Formula; System; Method; Shortest bond length Br-Cu (to the surface) [Å]; Longest bond length Br-Cu (to the surface) [Å]; Height above the adsorbate-free surface's top heavy atom [Å]
bare Cu(111); Br atom (bonded to 3 Cu of the surface) of adsorbed atomic Br, coverage 1.14 per nm²; r2SCAN+rVV10; 2.49; 2.50; 2.0